DFT results

At the r2SCAN level, EuFe2Si2 (space group I4/mmm) shows a states at the Fermi level per eV per atom of its element (Eu 5d) of 0.36, a states at the Fermi level per eV per atom of its element (Eu 4f) of 1.23, a states at the Fermi level per eV per atom of its element (Fe 3d) of 0.66 and a states at the Fermi level per eV per atom of its element (Si 3p) of 0.15.